Simulation summary

NbPdS3 (P21/m)
functional: r2SCAN+rVV10
formation energy per atom: -0.76 eV atom⁻¹

La2PtGe (P21/m)
functional: the RPA on formation and cohesion (on r2SCAN's orbitals)
RPA energy of formation ΔE_f: -0.95 eV atom⁻¹

CaAl9Sn5 (P3)
functional: r2SCAN meta-GGA
V/N: 24.1 Å³/atom

Ca2MoO4 (Fd-3m)
functional: r2SCAN meta-GGA
total magnetic moment per atom: 0.00 μB/atom

Co3Ga2 (R-3m)
functional: DFT (PBEsol)
total magnetic moment per atom: 0.65 μB/atom

MnFe2TcO6 (R3)
functional: r2SCAN+U
shear modulus G: 80 GPa
Young's modulus: 211 GPa

Co4CuC4 (I4/m)
functional: r2SCAN meta-GGA
formation energy per atom: 0.59 eV atom⁻¹

CaAg4O3 (P-1)
functional: r2SCAN meta-GGA
volumetric mass density: 6.55 g/cc
ΔE vs. competing phases: 33 meV atom⁻¹
cohesive energy of the solid: 3.66 eV atom⁻¹
electronic density of states at the Fermi level N(E_F): 0.05 per eV per atom

HfTi2N4 (Cmcm)
functional: r2SCAN meta-GGA
volumetric mass density: 7.62 g/cc
ΔE vs. competing phases: 27 meV atom⁻¹
cohesive energy of the solid: 6.72 eV atom⁻¹
electronic density of states at the Fermi level N(E_F): 0.06 per eV per atom

Y12FeCo4Pb (Immm)
functional: r2SCAN meta-GGA
volumetric mass density: 5.74 g/cc
ΔE vs. competing phases: 27 meV atom⁻¹
cohesive energy of the solid: 4.37 eV atom⁻¹
electronic density of states at the Fermi level N(E_F): 0.50 per eV per atom

Co3Si5 (P-3m1)
functional: r2SCAN meta-GGA
total magnetic moment per atom: 0.00 μB/atom

Y2CoTi2N5 (Cm)
functional: r2SCAN meta-GGA
formation energy per atom: -1.54 eV atom⁻¹

Mn2Ga2Al2Te7Se (Pm)
functional: HSE06 hybrid DFT
calculated band gap E_g: 1.22 eV

Hf3In2Ga (Cmmm)
functional: r2SCAN meta-GGA
formation energy per atom: -0.29 eV atom⁻¹

VP (I41md)
functional: r2SCAN+rVV10
formation energy per atom: -0.91 eV atom⁻¹
experimental value: VP (P63/mmc): formation enthalpy = -255.2 kJ/mol (298 K, relative to red phosphorus)

Fe16Al6GeO32 (P1)
functional: r2SCAN meta-GGA
max. atomic moment: 3.81 Bohr magnetons
saturation magnetisation μ_0M_s: 1.32 T
energetic preference for ferromagnetism over the lowest-lying alternative ordering: -60 meV per magnetic atom